DFT results

An O atom (bonded to 1 In, 1 Ga and 1 Zn at 1.83 to 2.16 Å) in a-InGaZnO4 (defect-free, quenched sample 2) was studied in r2SCAN (remark: such values missed their lab check; a learned potential made the glass), where its ¹⁷O NMR quadrupolar coupling parameter C_Q equals 4.81 MHz and its ηQ equals 0.48.